At the RPBE-D3//r²SCAN+rVV10 level, GaMe3 adsorbed on bare monoclinic HfO2(001) (undissociated, 0.95 molecules/nm²) (remark: not checked against measurements; the surface is metastable, as it has a lower form) shows an adsorption energy (negative if bound) of -1.07 eV.
At the rev-vdW-DF2//r²SCAN+rVV10 level, vinyltrimethylsilane adsorbed on hydroxylated α-Al2O3(0001), with 15.3 bridging OH per nm² (undissociated, 0.73 molecules/nm²) (remark: not checked against measurements) shows an adsorption energy (negative if bound) of -0.51 eV.
According to rev-vdW-DF2//r²SCAN+rVV10, dried amorphous SiO2 with strained, exposed Si sites, 1.4 free OH/nm² and adsorbed HfI4 (undissociated, 0.69 molecules/nm²) (remark: the same calculation in r2SCAN+rVV10 missed its lab check; one small patch, and a learned potential made the glass; the surface is metastable, as it has a lower form; at best metastable, as a reacted form is lower in r2SCAN+rVV10) has an adsorption energy (negative if bound) of -0.93 eV.
According to RPBE-D3//r²SCAN+rVV10, adsorbed ZrCl4 on Si(111):H with every surface Si site bearing one H (undissociated, 0.87 molecules/nm²) (remark: not checked against measurements) has an adsorption energy (negative if bound) of -0.39 eV.
At the RPBE//rev-vdW-DF2 level, MoO2 on Mo(110) with 10.7 preadsorbed O atoms per nm² (surface cell area 1.12 nm²) (remark: the same calculation in rev-vdW-DF2 missed its lab check on clean surfaces; the layer rearranges into a higher form than its reference, and a lower one may exist; the layer has a lower arrangement that the search missed) shows an adsorption energy (negative if bound) of -2.90 eV.
According to r²SCAN+rVV10, Si(OEt)4 adsorbed on β-Si3N4(0001) with 6.0 F and 6.0 NH per nm² (undissociated, 0.67 molecules/nm²) (remark: not checked against measurements) has an adsorption energy (negative if bound) of -0.85 eV.
According to vdW-DF2, EtNH2 adsorbed on Ru(0001), with a quarter layer of O in hcp hollows (2×2) (coverage 0.99 per nm², intact) (remark: not checked against measurements) has an adsorption energy (negative if bound) of -1.34 eV.